DFT results

- AuInGeS₃ (space group Cmcm): r2SCAN computed direct gap E_g,dir with spin-orbit coupling included 0.90 eV
- Ag₃Bi₃SnS₈ (space group R3̄m): r2SCAN computed direct gap E_g,dir with spin-orbit coupling included 1.01 eV
- Ba₂SrWO₆ (space group C2/m): r2SCAN computed direct gap E_g,dir with spin-orbit coupling included 3.44 eV
- Cu₂SiTe₂Se (space group Cmc2₁): r2SCAN computed direct gap E_g,dir with spin-orbit coupling included 0.61 eV